According to DFT (r2SCAN), a Ru vacancy in a stack of amorphous SiO2 between Ru(0001) electrodes with 1.1 more O per nm² (in the electrode, 4.2 Å from interface 1, coordinated by 12 Ru, 10.5×10¹³ cm⁻²) (remark: one site in one model) has a minimum Ru-Ru distance across the vacant site of 2.63 angstrom.